Computed values

compound  symmetry  functional  remark  ΔE$_{mix}$ vs. C2/m V$_2$Al$_3$ and C2/m V$_2$Zn$_3$ [meV/atom]
V2AlZn2  P1  GGA-PBEsol  doubtful: the cell and its end members may not have kept one structure  21.7